DFT results

O segregated to the coincidence interface between Mo(001) and TiN(001) (area per solute 0.79 nm², supercell with 8:9 surface cells, rotation angle 45°, in-plane strains in TiN of -0.7% and -0.7%) was studied in r2SCAN meta-GGA (remark: this method missed its lab check; an idealized interface, with no sites tried inside the TiN), where its Δ(2γ_int) per solute atom in the Rice-Wang model, solute on the TiN fracture surface (negative = embrittling) equals 0.16 eV and its change in ideal work of separation per unit area on solute segregation, solute remaining on the TiN surface equals 0.03 J/m2. Within r2SCAN meta-GGA, Cu solute at the Σ5(310)[001] STGB in fcc Rh (area per solute atom of 0.91 nm²) (remark: only its sign was checked against measurements) is found to have an effect of solute on work of separation, per solute atom, Rice-Wang (positive = cohesion-enhancing, negative = embrittling), without solute rearrangement to other surface sites of -0.08 eV and a ΔW_sep (solute at its as-cleaved surface site) of -0.01 J/m2. Ta at the Σ11 (113)[1-10] symmetric tilt grain boundary in fcc Cu (one solute atom per 0.85 nm²) was studied in DFT (PBEsol) (remark: only its sign in r2SCAN was checked against measurements), where its Rice-Wang change in work of separation per solute atom, solute at its most stable site on either fracture surface (negative if embrittling) equals 0.00 eV. Within r2SCAN meta-GGA, Cl at the Σ3 (111)[1-10] symmetric tilt grain boundary in bcc Mo (one solute atom per 0.69 nm²) (remark: only its sign was checked against measurements) is found to have an effect of solute on work of separation, per solute atom, Rice-Wang (positive = cohesion-enhancing, negative = embrittling), without solute rearrangement to other surface sites of -3.97 eV and a ΔW_sep (solute at its as-cleaved surface site) of -0.92 J/m2. Within r2SCAN meta-GGA, interstitial O at the Σ5 (310)[001] symmetric tilt grain boundary in CsCl-type RuAl (one solute atom per 0.84 nm²) (remark: not checked against measurements) is found to have a Rice-Wang change in work of separation per solute atom, solute at its most stable site on either fracture surface (negative if embrittling) of -0.79 eV, a change in work of separation per unit area (solute at its most stable site on either fracture surface) of -0.15 J/m2 and an E(solute at its most stable site on either fracture surface) − E(solute on an interstitial site in bulk RuAl) of -2.50 eV. P incorporated on the Si sublattice where Si-terminated CoSi₂(111) meets β-Si₃N₄(0001) in a coincidence lattice (area per solute 0.49 nm², supercell with 4:1 surface cells, rotation angle 0°, in-plane strains in Si₃N₄ of -1.2% and -1.2%) was studied in DFT (PBEsol) (remark: the same calculation in r2SCAN missed its lab check; an idealized interface, with no sites tried inside the Si3N4; the fracture surfaces are metastable), where its Δ(2γ_int) per solute atom in the Rice-Wang model, solute on the CoSi₂ fracture surface (negative = embrittling) equals -0.81 eV. interstitial F at the coincidence interface of Si-terminated CoSi2(111) with Si-terminated 3C-SiC(111) (one solute atom per 1.10 nm², matched at 9:13 surface cells, rotated by 13.9°, SiC strained by 1.5% and 1.5%) was studied in r2SCAN meta-GGA (remark: this method missed its lab check; an idealized interface, with no sites tried inside the SiC), where its Δ(2γ_int) per solute atom in the Rice-Wang model, solute on the CoSi₂ fracture surface (negative = embrittling) equals -1.26 eV and its change in ideal work of separation per unit area on solute segregation, solute remaining on the CoSi₂ surface equals -0.18 J/m2. W at the coincidence interface between Cu(111) and bcc Ta(110) (one impurity atom per 0.78 nm², near-coincidence match of 14:10 surface cells, in-plane rotation 10.2°, misfit accommodated by straining the tantalum 3.1% and -2.7%) was studied in RPBE (remark: the same calculation in r2SCAN missed its lab check; an idealized interface, with no sites tried inside the Ta; the conductor would break within itself first), where its Rice-Wang ΔW_sep per solute, solute retained on the cleaved Cu surface (< 0 embrittling) equals 1.06 eV. θ-CuAl₂ with Ti substituted on Cu sites at the (101)[010] symmetric tilt grain boundary (area per solute atom of 0.92 nm²) was studied in RPBE (remark: not checked against measurements; a lower structure of the clean boundary exists), where its effect of solute on work of separation, per solute atom, Rice-Wang (positive = cohesion-enhancing, negative = embrittling), without solute rearrangement to other surface sites equals 0.10 eV. B_Si at the CoSi₂(111) (Si-terminated)/TaN(0001) (WC-type, N-terminated) coincidence interface (area per solute 0.86 nm², supercell with 7:12 surface cells, rotation angle 10.9°, in-plane strains in TaN of -2.2% and -2.2%) was studied in RPBE (remark: the same calculation in r2SCAN missed its lab check; an idealized interface, with no sites tried inside the TaN; a lower structure may exist; the clean interface may be only metastable; the conductor would break within itself first; the fracture surfaces are metastable), where its Δ(2γ_int) per solute atom in the Rice-Wang model, solute on the TaN fracture surface (negative = embrittling) equals -1.01 eV. P_Si at the CoSi₂(111)/Ti(0001) coincidence interface (Si-terminated CoSi₂) (one impurity atom per 0.86 nm², near-coincidence match of 7:12 surface cells, in-plane rotation 10.9°, misfit accommodated by straining the titanium -2.2% and -2.2%) was studied in DFT (PBEsol) (remark: the same calculation in r2SCAN missed its lab check; an idealized interface, with no sites tried inside the Ti; the partner has distorted; the fracture surfaces are metastable; the interface was relaxed in a higher electronic state; the conductor would break within itself first), where its Rice-Wang ΔW_sep per solute, solute retained on the cleaved Ti surface (< 0 embrittling) equals 0.11 eV. Within DFT (PBEsol), F at the coincidence interface of Mo(110) with N-terminated WC-type TaN(0001) (one solute atom per 1.05 nm², matched at 15:14 surface cells, rotated by 0.4°, TaN strained by 1.4% and -0.7%) (remark: the same calculation in r2SCAN missed its lab check; an idealized interface, with no sites tried inside the TaN; the fracture surfaces are metastable) is found to have a Δ(2γ_int) per solute atom in the Rice-Wang model, solute on the TaN fracture surface (negative = embrittling) of -4.75 eV. Within DFT (PBEsol), Cl at the Σ9 symmetric tilt grain boundary with [1-10] tilt axis and (221) habit plane in fcc Ir (area per solute atom of 0.89 nm²) (remark: only its sign in r2SCAN was checked against measurements) is found to have a Rice-Wang change in work of separation per solute atom, solute at its most stable site on either fracture surface (negative if embrittling) of -4.78 eV. Cu on the Ni site at the (101) twin boundary in MnP-type NiSi (area per solute atom of 1.01 nm²) was studied in DFT (PBEsol) (remark: not checked against measurements; the fracture surfaces are metastable), where its Rice-Wang change in work of separation per solute atom, solute at its most stable site on either fracture surface (negative if embrittling) equals -0.50 eV. Cl substituting for W at the tetragonal WSi₂(110)/Ta-terminated WC-type TaN(0001) coincidence interface (area per solute 0.71 nm², supercell with 4:9 surface cells, rotation angle 0.2°, in-plane strains in TaN of 3.1% and 2.3%) was studied in DFT (PBEsol) (remark: the same calculation in r2SCAN missed its lab check; an idealized interface, with no sites tried inside the TaN; the conductor would break within itself first), where its Δ(2γ_int) per solute atom in the Rice-Wang model, solute on the TaN fracture surface (negative = embrittling) equals -4.84 eV. Within r2SCAN meta-GGA, interstitial F at the coincidence interface of tetragonal MoSi2(110) with β-Si3N4(0001) (area per solute 0.53 nm², supercell with 3:1 surface cells, rotation angle 29.9°, in-plane strains in Si₃N₄ of 3.1% and 2.8%) (remark: this method missed its lab check; an idealized interface, with no sites tried inside the Si3N4; the fracture surfaces are metastable) is found to have a Δ(2γ_int) per solute atom in the Rice-Wang model, solute on the MoSi₂ fracture surface (negative = embrittling) of -1.09 eV and a change in ideal work of separation per unit area on solute segregation, solute remaining on the MoSi₂ surface of -0.33 J/m2. Within RPBE, titanium at the coincidence-lattice interface of ruthenium (0001) with the nitrogen-terminated (111) face of TiN (area per solute 1.01 nm², supercell with 16:13 surface cells, rotation angle 13.9°, in-plane strains in TiN of 0.3% and 0.3%) (remark: the same calculation in r2SCAN missed its lab check; an idealized interface, with no sites tried inside the TiN) is found to have a Δ(2γ_int) per solute atom in the Rice-Wang model, solute on the TiN fracture surface (negative = embrittling) of -0.49 eV. Within r2SCAN meta-GGA, S substituting for Sc at the coincidence interface of Al3Sc(111) with Si-terminated 3C-SiC(111) (area per solute 1.16 nm², supercell with 4:13 surface cells, rotation angle 13.9°, in-plane strains in SiC of 4.1% and 4.1%) (remark: this method missed its lab check; an idealized interface, with no sites tried inside the SiC; the conductor would break within itself first; includes a transfer of charge that parted faces wouldn't have) is found to have a Δ(2γ_int) per solute atom in the Rice-Wang model, solute on the SiC fracture surface (negative = embrittling) of 0.09 eV and a change in ideal work of separation per unit area on solute segregation, solute remaining on the SiC surface of 0.01 J/m2. Within DFT (PBEsol), Mg at the Cu/TaN coincidence phase boundary, (111) plane of Cu against the N-terminated (0001) plane of WC-type TaN (area per solute 0.66 nm², supercell with 4:3 surface cells, rotation angle 30°, in-plane strains in TaN of -0.6% and -0.6%) (remark: the same calculation in r2SCAN missed its lab check; an idealized interface, with no sites tried inside the TaN; the fracture surfaces are metastable) is found to have a Δ(2γ_int) per solute atom in the Rice-Wang model, solute on the TaN fracture surface (negative = embrittling) of -0.99 eV. P→Al substitution (P in place of Al) at the Σ3 (112)[1-10] symmetric tilt GB in CsCl-structure NiAl (area per solute atom of 0.80 nm²) was studied in DFT (PBEsol) (remark: not checked against measurements), where its Rice-Wang change in work of separation per solute atom, solute at its most stable site on either fracture surface (negative if embrittling) equals -1.11 eV. Si substituting for Al at the coincidence interface of NiAl(110) with Si-terminated 3C-SiC(111) (area per solute 1.16 nm², supercell with 10:14 surface cells, rotation angle 10.9°, in-plane strains in SiC of 1.4% and -0.6%) was studied in RPBE (remark: the same calculation in r2SCAN missed its lab check; an idealized interface, with no sites tried inside the SiC; includes a transfer of charge that parted faces wouldn't have), where its Δ(2γ_int) per solute atom in the Rice-Wang model, solute on the SiC fracture surface (negative = embrittling) equals 1.05 eV. Within DFT (PBEsol), Sn at the Cu(111)/β-Si₃N₄(0001) coincidence interface (area per solute 0.50 nm², supercell with 9:1 surface cells, rotation angle 0°, in-plane strains in Si₃N₄ of -0.3% and -0.3%) (remark: the same calculation in r2SCAN missed its lab check; an idealized interface, with no sites tried inside the Si3N4; the conductor would break within itself first; the fracture surfaces are metastable; includes a transfer of charge that parted faces wouldn't have) is found to have a Δ(2γ_int) per solute atom in the Rice-Wang model, solute on the Si₃N₄ fracture surface (negative = embrittling) of -0.58 eV. Within r2SCAN meta-GGA, interstitial H at the (011) twin boundary in C54 TiSi2 (one solute atom per 1.13 nm², with a the shortest axis and c the longest) (remark: not checked against measurements) is found to have a Rice-Wang change in work of separation per solute atom, solute at its most stable site on either fracture surface (negative if embrittling) of -0.64 eV, a change in work of separation per unit area (solute at its most stable site on either fracture surface) of -0.09 J/m2 and an E(solute at its most stable site on either fracture surface) − E(solute on an interstitial site in bulk TiSi₂) of -1.09 eV. S substituting for Al at the coincidence interface of RuAl(110) with N-terminated TiN(111) (one solute atom per 1.64 nm², matched at 13:21 surface cells, rotated by 11.3°, TiN strained by 1.7% and -1.2%) was studied in DFT (PBEsol) (remark: the same calculation in r2SCAN missed its lab check; an idealized interface, with no sites tried inside the TiN), where its Δ(2γ_int) per solute atom in the Rice-Wang model, solute on the TiN fracture surface (negative = embrittling) equals 2.68 eV.